With r2SCAN shifted to the HSE06 gap, we obtain for CsVO$_{2}$(NO$_{3}$)$_{2}$ (P2$_{1}$2$_{1}$2$_{1}$, orthorhombic) a n(0) of 1.72, a high-frequency relative permittivity of 2.97, a refractive index at 589 nm of 1.77, an optical birefringence (λ → ∞) of 0.090, a birefringence at 589 nm of 0.069 and a V$_{d}$ of 20.

With r2SCAN meta-GGA, we obtain for La$_{2}$Zn$_{7}$Sn (P$\bar{4}$m2, tetragonal) a bulk elastic modulus of 75 GPa.

Calculations on VPt$_{6}$Sb (P4/mmm, tetragonal) with r2SCAN meta-GGA yield a V atomic magnetic moment μ(V) of 1.76 μB and a Sb atomic magnetic moment μ(Sb) of 0.04 μB.

With r2SCAN meta-GGA, we obtain for Hf$_{3}$RuZn$_{2}$ (P4/mmm, tetragonal) a free-carrier plasma energy without interband screening of 2.29 eV, a smallest principal Drude plasma energy ħω_p of 2.14 eV, a lowest plasmon energy of 15.11 eV, a solar-weighted absorptance of an optically thick sample of 45 %, a luminous transmittance T$_{lum}$ for a 10 nm thin film of 18 % and a bandwidth of hyperbolic dispersion of 0.00 eV.